Computed values

## orthorhombic In2CdLiBr5 in Cmc21
r2SCAN+rVV10 results
mean atoms-in-molecules (AIM) charge on Li: 0.89 e
mean atoms-in-molecules (AIM) charge on Cd: 1.08 e
mean atoms-in-molecules (AIM) charge on In: 0.74 e
mean atoms-in-molecules (AIM) charge on Br: -0.69 e